DFT results

Formula, System, Functional, Remark, Result
polar o-ZrO2 with 6.25% of the cations replaced by Sc and 1.56% of the O sites left vacant as compensation, "(001) film at -3% biaxial strain, one quasi-random Zr30Sc2O63 cell, single domain, axis 1 the long one and 3 along the polarization as counted from fluorite", DFT (r2SCAN), not checked against measurements, 31 component of the piezoelectric stress tensor e -0.34 C/m²; 32 component of the piezoelectric stress tensor e -1.98 C/m²; 15 component of the piezoelectric stress tensor e 0.04 C/m²; 24 component of the piezoelectric stress tensor e 0.92 C/m²
hydroxylated α-Al2O3(0001) termination with 15.3 μ-OH/nm², "Al atom (bonded to 3 C, and to O of the surface) of intact adsorbed AlEt3, coverage 0.73 per nm²", HSE06 ΔSCF on r²SCAN+rVV10 geometries, "its lab check passed, but had no case like this; its calibration, in a metal, may not carry over", binding energy Eb of the aluminum 2p3/2 level with respect to the vacuum level of the surface without adsorbates (calibrated to one measured line) 76.57 eV
"MoO(NH2)Cl3_ads + H_ads → MoO(NH2)Cl2_ads + HCl_ads on Mo2N(001) (β phase, Mo/N-terminated)", -, harmonic transition-state theory on r²SCAN+rVV10//rev-vdW-DF2, "the same calculation in rev-vdW-DF2 missed its lab check on barriers; close to its periodic image, so may depend on the cell's size; probably too high; only an estimate, as no saddle converged", "log10 k_fwd (s⁻¹ per site, unit coverages) at 200 °C -0.8; log10 k_fwd (s⁻¹ per site, unit coverages) at 300 °C 1.9; log10 k_fwd (s⁻¹ per site, unit coverages) at 400 °C 3.8; log10 of the backward rate constant in site⁻¹ s⁻¹ at 300 °C and unit coverages 11.9"
interstitially incorporated Ru in amorphous Ta2O5, "charge +4, mean over cells' lowest sites", DFT (r2SCAN), a learned potential made the glass, Bader charge of Ru 1.85 e; net spin moment 2 μB
"SiO2 (amorphous, dried, strained and exposed Si, free OH: 1.4/nm²)", "C atom (in C4F6; bonded to 2 F and C) of reacted hexafluorobutadiene (inserted into a surface Si-O bond), coverage 0.69 per nm²", PBEsol ΔSCF on r²SCAN+rVV10 geometries, "its lab check passed, but had no case like this; one small patch, and a learned potential made the glass; the surface is metastable, as it has a lower form; other products may be lower", binding energy Eb of the carbon 1s level with respect to the vacuum level of the surface without adsorbates (calibrated to one measured line) 295.31 eV
Si–Ge bond cleavage in SiH2(OH)-GeH3 (a cluster model of SiGe) by F⁻ in aqueous solution, "3 further explicit waters, etchant at 1 mol/L, associative path", r²SCAN-D4/SMD//B3LYP-D4, "this method missed its lab check; no saddle was found, so a constrained structure stands in for it", "ΔG_TS1 relative to the sum of the isolated reactants (Si–F bond making, T = 25 °C) 43.8 kJ/mol"
amorphous In-Ga-Zn oxide (In:Ga:Zn = 2:2:1), "O atom (bonded to 3 In and 1 Zn at 2.10 to 2.19 Å), defect-free, quenched sample 8", DFT (r2SCAN), such values missed their lab check; a learned potential made the glass, ¹⁷O QCC (C_Q) 1.45 MHz; electric field gradient asymmetry parameter 0.46
tetragonal (P42/nmc) ZrO2 with Ti on 12.5% of the cation sites, "clamped to the polar phase's (001) plane at -2% biaxial strain, in its own lowest orientation, one quasi-random Zr28Ti4O64 cell", r²SCAN+rVV10, -, Bader charge of Ti (average) 2.34 e; Bader charge of Zr (average) 2.69 e; Bader charge of O (average) -1.33 e
"Si(110), with one H on each top Si atom", "reaction Si-H* + PH2(tBu) → Si-PH2* + isobutane (PH2(tBu) = (tert-butyl)phosphine), 1.25 nm² cell, gas at 10 Pa", transition-state theory on HSE06-D3(BJ)//r²SCAN+rVV10, "r2SCAN+rVV10 missed its lab check on sticking probabilities; from a constrained structure, not a true saddle; with estimated vibrations", "log10 of the net turnover frequency in s⁻¹ at 150 °C, neglecting competing reactions -39.1; log10 of the net turnover frequency in s⁻¹ at 250 °C, neglecting competing reactions -31.6; log10 of the net turnover frequency in s⁻¹ at 350 °C, neglecting competing reactions -26.5; log10 of the net turnover frequency in s⁻¹ at 450 °C, neglecting competing reactions -22.8"
free-standing (100) slab of tetragonal (P42/nmc) Hf0.5Zr0.5O2 with 8 cation layers, "indexed on a 3.6 × 3.6 × 5.2 Å cell, Hf and Zr in alternate planes, with 2 H2O taken up on each face per 37 Å² cell", one-shot HSE06 on r²SCAN+rVV10 orbitals and geometries, the same calculation in r2SCAN+rVV10 missed its lab check, "E_surf (mean of both faces, relative to the crystal and free H2O at 0 K) 0.1 J/m2"
gas-phase dissociation SbEtCl2⁺ → SbEtCl + Cl⁺, -, ωB97M-V//ωB97X-D3(BJ), not checked against measurements, D(0 K) 7.40 eV
the gas-phase reaction Ir(allyl)(C2H4)2 → Ir(allyl)(C2H4) + C2H4, -, ωB97M-V//PBE0-D3(BJ), not checked against measurements, "bond dissociation enthalpy, ΔH_298 154.8 kJ/mol; ΔrG (298 K, 1 bar) 102 kJ/mol; ΔrG (500 K, 1 bar) 67 kJ/mol; ΔrG (700 K, 1 bar) 33 kJ/mol"